1. cesium lithium hafnium selenide CsLiHfSe₃ [Cmcm, orthorhombic], (011) face, slab: large: the study of adsorption in HSE06+D4 (starting from r²SCAN+rVV10's structures) CO adsorption energy (HSE06+D4) -0.70 eV